GGA-PBEsol gives BaPbMo2O6 (Fm-3m) a vt (polycrystal) of 3.084 km/s and a θD^el of 441.0 K.